Computed values

CH3C(ads) on Mo(111) | rev-vdW-DF2 | net Bader charge on the adsorbate: -1.00 e | work function change on adsorption (one adsorbate per 1.2 nm²): -0.22 eV | highest harmonic wavenumber of the adsorbate: 2965 cm-1
β-Si3N4 (P63/m), N on Si's site, net spin 1 μB at charge 0 and 0 μB at charge -1, in a metastable form at charge -1 | HISS (remark: such barriers missed their lab check, and real ones can be far lower) | Marcus capture barrier (hole capture at charge -1): 1.34 eV
H-saturated Si(100)-(2×1) dimer surface, one H per dimer atom, reaction Si-H* + Zr(NMe2)4 → Si-Zr(NMe2)3* + HNMe2 (ligand exchange on a hydrogen-ended surface), A = 1.18 nm² per surface cell | ωB97M-V//r2SCAN+rVV10 (remark: not checked against measurements) | adsorption energy before reaction (negative if bound): -0.80 eV | reaction energy (from the separated reactants to the separated products): -0.31 eV | reaction energy (from the separated reactants to the adsorbed products, before desorption): -0.85 eV | desorption energy of the gaseous product: 0.54 eV
initially bare AlN(10-10), after adsorbing 6.5 HF per nm², reaction HF(g) → HF(surface, split or whole), 0.93 nm² cell | rev-vdW-DF2//r2SCAN+rVV10 (remark: not checked against measurements) | mean reaction energy (from zero up to this coverage): -3.42 eV | mean reaction energy (from 4.3 per nm² up to this coverage): -3.18 eV
Sc/F co-substituted anatase TiO2 with 1 Sc on the Ti sublattice and 1 F on the O sublattice per 16 f.u., lowest arrangement found, stress-free, space group Pmm2, the ideal anatase cell's axes a ≤ b, single domain at 0 K and fixed strain | r2SCAN+rVV10 with PBEsol's Born charges and ε∞ (remark: this method missed its lab check) | permittivity between fields of ±1 MV/cm (along b): 64.3 | polarization induced by 1 MV/cm (along b): 5.61 μC/cm² | energy density stored at 1 MV/cm (along b): 2.76 J/cm³
low-density a-SiO2 with one extra Na atom, averaged over the lowest-energy site in each cell | r2SCAN (remark: not checked against measurements; the glass is a bond-switching model; charge or spin leaves the guest in some cells) | transition level above valence band (+1/0): 5.63 eV
H-terminated Si(100)-(2×1) (one H per dimer atom) vs. a-SiO2 (4.1 OH/nm²), initial uptake of Si2Cl6 with no inhibitor, precursor gas at 10 Pa | transition-state theory on ωB97M-V//r2SCAN+rVV10 (no better than guessing on published processes) (remark: r2SCAN+rVV10 missed its lab check on sticking probabilities; first steps on ideal surfaces, not a film's selectivity; one patch of a glass that a learned potential made; the limits are for a further step that takes 1 s or no time; the slab has a lower form; this approach missed its lab check on selectivity; uptake on SiO2 may be too low) | lower limit of log10 of the uptake rate on H-terminated Si over that on SiO2 (250 °C): -12.4 | lower limit of log10 of the uptake rate on H-terminated Si over that on SiO2 (400 °C): -9.4 | lower limit of log10 of the uptake rate on H-terminated Si over that on SiO2 (550 °C): -7.5 | upper limit of log10 of the uptake rate on H-terminated Si over that on SiO2 (250 °C): -9.0 | upper limit of log10 of the uptake rate on H-terminated Si over that on SiO2 (400 °C): -6.8 | upper limit of log10 of the uptake rate on H-terminated Si over that on SiO2 (550 °C): -5.3
gaseous CuCl(NMe3), name: chloro(trimethylamine)copper | ωB97X-D3(BJ) | zero-point energy: 3.404 eV
an adatom of Te on free-standing monolayer GaTe | dielectric-dependent range-separated hybrid r2SCAN | most stable charge with Fermi level in mid gap: 0.00 e | highest stable charge: 1 e | lowest stable charge: -1 e
the gas-phase reaction Ru(chd)(CO)2 + Si(NH2)4 → RuH(NHSi(NH2)3)(chd)(CO)2, second reactant: a molecular model of an amino group; surface modeled: silicon nitride; chd: 1,3-cyclohexadiene | transition-state theory with Eckart tunneling on PW6B95-D3(BJ)//ωB97X-D3(BJ) (remark: not checked against measurements) | log10 of the rate constant in cm³ molecule⁻¹ s⁻¹ (100 °C, high-pressure limit): -28.2 | log10 of the rate constant in cm³ molecule⁻¹ s⁻¹ (200 °C, high-pressure limit): -25.6 | log10 of the rate constant in cm³ molecule⁻¹ s⁻¹ (300 °C, high-pressure limit): -23.9 | log10 of the rate constant in cm³ molecule⁻¹ s⁻¹ (400 °C, high-pressure limit): -22.6
the gas-phase dissociative electron attachment e⁻ + SiH3(OMe) → SiH2(OMe) + H⁻ | B2GP-PLYP-D3(BJ)//ωB97X-D3(BJ) (remark: not checked against measurements) | thermochemical threshold energy at 0 K: 3.33 eV
Nd-doped wurtzite GaN with Nd on 33.3% of cation sites, stress-free, Ga32Nd16N48 SQS supercell, one configuration | LDA (remark: not checked against measurements) | lattice constant a: 3.391 Å | lattice constant c: 5.386 Å
T-phase (P42/nmc) ZrO2 (110) film with 6 layers of metal ions and vacuum on both sides, hkl in the 3.6 × 3.6 × 5.2 Å cell setting, 2 H2O/26 Å² adsorbed on each face | HSE06 on r2SCAN+rVV10 geometries (remark: the same calculation in r2SCAN+rVV10 missed its lab check) | surface energy (mean of both faces, relative to the crystal and free H2O at 0 K): -0.12 J/m2 | energy change from the bare film (per H2O taken up, negative if favorable): -1.570 eV
gas-phase ion-pair formation e⁻ + InH2(iPr) → InH(iPr)⁺ + H⁻ + e⁻ | CCSD(T)//ωB97X-D3(BJ) (remark: not checked against measurements) | thermochemical threshold energy at 0 K: 8.32 eV
amorphous InGaZnO4 of low density (5.24 g/cm³), Ga atom (bonded to 4 O at 1.82 to 1.87 Å), defect-free, quenched sample 1 | r2SCAN (remark: such values missed their lab check; a learned potential made the glass) | quadrupole coupling C_Q of ⁷¹Ga: 12.7 MHz | field-gradient asymmetry η: 0.79
amorphous In-Ga-Zn oxide (In:Ga:Zn = 10:1:1), In atom (bonded to 5 O; to 6 O without the defect; 3.15 Å from the defect) at interstitial H (charge -1; as H on metal; nearest metals In at 1.8 Å, In at 2.1 Å, In at 2.9 Å, In at 2.9 Å and In at 3.2 Å) | r2SCAN (remark: such values missed their lab check, which had only other elements; a learned potential made the glass; usually not the lowest form at this charge) | quadrupole coupling C_Q of ¹¹⁵In: 108 MHz | field-gradient asymmetry η: 0.64
amorphous In-Ga-Zn oxide (In:Ga:Zn = 2:2:1), O atom (bonded to 1 In, 2 Ga and 1 Zn; 3.06 Å from the defect) at interstitial H (charge -1; as a hydroxyl; nearest metals Zn at 2.3 Å, Zn at 2.4 Å, Ga at 2.7 Å, Zn at 2.7 Å and Ga at 2.7 Å) | r2SCAN (remark: not checked against measurements; a learned potential made the glass; the structure isn't a minimum in HSE06; metals trap two of the electrons, and in HSE06 such forms are almost never as stable as charge +1; without the cell's charged background, about 0.2 eV higher per unit of positive charge; with the core hole its sign may differ) | initial-state O 1s binding-energy shift (relative to its element's mean in the defect-free film): -0.18 eV | initial-state O 1s binding-energy shift (relative to the same atom without the defect): -0.21 eV
a-InGaZnO (In:Ga:Zn = 3:1:2), O atom (bonded to 1 Ga and 3 Zn at 1.92 to 2.02 Å), undefected host, quenched structure no. 3 | r2SCAN with semicore states (remark: such values missed their lab check; a learned potential made the glass) | quadrupole coupling C_Q of ¹⁷O: 0.74 MHz
monoclinic HfO2 of space group P21/c doped with Y (6.25% of cation sites) and Sc (6.25% of cation sites), compensated by vacancies on 3.12% of O sites, stress-free, Hf28Y2Sc2O62 SQS supercell, one configuration | HSE06 on r2SCAN+rVV10 geometries (remark: not checked against measurements) | calculated band gap (counting any defect levels): 5.44 eV
fluorite AuAl2(110) slab carrying one C adatom per surface supercell, 153 Å² surface supercell | r2SCAN (remark: the bare face reconstructs in this cell) | mean Al-C bond length between added atoms and the substrate: 2.08 Å
gas-phase reaction ZrI3 → ZrI2 + I | a collision-limit estimate on ωB97M-V//PBE0-D3(BJ) (remark: not checked against measurements; a ground state's spin is unsure) | log10 of an upper bound on the high-pressure rate constant in s⁻¹ (200 °C): -21.2 | log10 of an upper bound on the high-pressure rate constant in s⁻¹ (300 °C): -14.5 | log10 of an upper bound on the high-pressure rate constant in s⁻¹ (400 °C): -9.8
Ga-Zn-O in the amorphous phase (Ga:Zn at. ratio 2:1), O atom (bonded to 1 Ga and 3 Zn at 1.96 to 2.02 Å), undefected host, quenched structure no. 2 | r2SCAN (remark: such values missed their lab check; a learned potential made the glass) | quadrupole coupling C_Q of ¹⁷O: 3.30 MHz | field-gradient asymmetry η: 0.27
gaseous BiPh, name: phenylbismuth | PBE0-D3(BJ)//ωB97X-D3(BJ) (remark: not checked against measurements) | vertical ionization energy: 7.24 eV | adiabatic ionization energy: 7.23 eV | vertical electron affinity: 1.23 eV | adiabatic electron affinity: 1.29 eV | anion vertical detachment energy: 1.26 eV
gaseous SnMe3Br, name: bromotrimethyltin | ωB97X-D3(BJ) | Sn-C distance (center to ligand): 2.121 Å | Sn-Br distance: 2.487 Å | Br-Sn-C angle: 105 degrees | C-Sn-C angle: 113 degrees